## YInSSe2, ultrathin sheet
HSEsol results
remark: doubtful
CBM depth below vacuum: 5.17 eV

## Li3Ga2AlO6 [No. 12], (100) slab, film 12.9 angstroms in thickness
HSE06@PBE results
CBM depth below vacuum: 2.59 eV

## T2-MgAl2C2 [No. 164], (10-11) slab, film 7.9 angstroms in thickness
GGA-PBE results
CBM depth below vacuum: 2.16 eV

## NbVO5 [No. 8], (010) slab, film 5.5 angstroms in thickness
HSE03 results
CBM depth below vacuum: 4.52 eV

## BiSbTe3 [No. 160], ultrathin sheet, 1 layer thick
HSE06@PBE results
remark: doubtful
CBM depth below vacuum: 4.01 eV

## m-zirconia, (001) slab, film 7.8 angstroms in thickness
GGA-PBE results
CBM depth below vacuum: 3.21 eV
experiment: ZrO2 (phase not stated): electron affinity = 2.5 eV

## WSBr [No. 216], (001) slab, film 5.0 angstroms in thickness
HSE06@PBE results
CBM depth below vacuum: 3.58 eV

## 2H-tin disulfide [No. 164], ultrathin sheet, layer count 3
revTPSS results
CBM depth below vacuum: 5.17 eV
experiment: SnS2 (P-3m1): electron affinity = 4.24 eV

## aluminum nitride, (001) slab, ~10 Å thick, outermost Al replaced by Sc
revPBE results
CBM depth below vacuum: 1.81 eV

## α-quartz-type beryllium fluoride, (0001) slab, film 8.7 angstroms in thickness
GGA-PBEsol results
CBM depth below vacuum: 2.64 eV

## SiO2, (0001) film, about 9 Å thick, with Se for the outermost O
GGA-PBE results
CBM depth below vacuum: 4.03 eV

## Ga3Se2S [No. 8], ultrathin sheet, layer count 2
vdW-DF-C09 results
remark: doubtful
CBM depth below vacuum: 4.02 eV